First-principles data

PBEsol run on Y4BS3 [Cmmm] finished: D(E) averaged from about 0.4 eV below to about 0.4 eV above EF = 0.304 states/eV per atom, shear modulus (VRH average) = 62.97 GPa, Hill Young's modulus EH = 154.7 GPa, max. Γ phonon freq. (computed cell) = 450.4 cm⁻¹, ν_VRH = 0.228, isotropic aggregate VP = 6.117 km/s
r2SCAN run on (10-10) CrZrGe surface [P-62m], 11.7 Å film (remark: doubtful: it includes the strain energy of another functional's geometry) finished: surface energy = 2.26 J/m²
r2SCAN+rVV10 run on NbFeGe2 [P4/nmm], substitutional titanium impurity at the niobium site, 1 in 8 (remark: doubtful: it includes the strain energy of another functional's geometry) finished: substitutional energy = -0.40 eV
SCAN+rVV10 run on SnAl5Sr5 [P-6m2], neutral strontium monovacancy (16-fold site), 44-atom cell finished: D(E) averaged from about 0.4 eV below to about 0.4 eV above EF = 0.442 states/eV per atom
r2SCAN+SOC run on SnW2TaS8 [Cm], 2D form, 1 layer finished: D(E) averaged from about 0.2 eV below to about 0.2 eV above EF = 0.316 states/eV per atom
HSE06 run on TaLaGe, (100)-oriented slab, about 8 Å thick (on the ordered crystal's own axes), with Ce for the outermost La finished: computed band-gap energy = 0.00 eV
SOGGA run on Ta2NbN3 [P63/mmc], neutral N vacancy (next to 6 Ta), 48-atom cell finished: D(E) averaged from about 0.4 eV below to about 0.4 eV above EF = 0.307 states/eV per atom
PBEsol run on Sn8Au2NiCo [I4/mmm] finished: D(E) averaged from about 0.4 eV below to about 0.4 eV above EF = 0.477 states/eV per atom, max. Γ phonon freq. (computed cell) = 170.0 cm⁻¹
LDA run on Sn2Ag2Ba3 [C2/m] finished: V/N = 32.7 Å³/atom
PBEsol run on VMoW2O8 [Cmm2] finished: elastic Debye temperature θD = 598.0 K
LDA run on Ra2TeF2 [I4/mmm], substitutional antimony impurity at the tellurium site, 1 in 5 finished: total spin moment ms of the cell = 1 μ_B, maximum local spin moment = 0.506 μ_B
PBEsol run on Ga2MoTi2 [P4/mbm], substitutional zinc impurity at the gallium site, 1 in 12 finished: substitutional energy = 1.12 eV
HSE06 run on (100) Pt2RhB surface [Pmmn], 5.6 Å film finished: computed band-gap energy = 0.00 eV
PBEsol run on SnCsS3, (110)-oriented slab, about 7 Å thick, with Se for the outermost S finished: mean nearest-neighbour distance = 2.551 Å, out-of-plane distance between the outermost atoms = 6.486 Å, first-neighbor distance from a substitutional site to the film's host atoms = 2.543 Å
TM run on Au3Sr [R-3m] finished: D(E) averaged from about 0.2 eV below to about 0.2 eV above EF = 0.328 states/eV per atom, average Fermi velocity = 8.127 10⁵ m/s
SG4 run on Au2Rb2SeTe [Amm2] finished: harmonic mean of the directional hole effective masses = 0.736 m0